Calculated properties

(SF3)(BF4) (space group I222), (112) surface
functional: r2SCAN+rVV10
γ_surf: 0.07 J/m2

monoclinic Al₄Os₈Ge₃Si₆(101) (space group Cc, no. 9)
functional: PBEsol
remark: may be polar
γ_surf: 2.38 J/m2

tetragonal AlGa₂Li(211) (space group P4/mmm, no. 123)
functional: r2SCAN
γ_surf: 0.75 J/m2

cubic TiCoTe(331) (space group F4̄3m, no. 216), spin-restricted
functional: LDA
γ_surf: 0.91 J/m2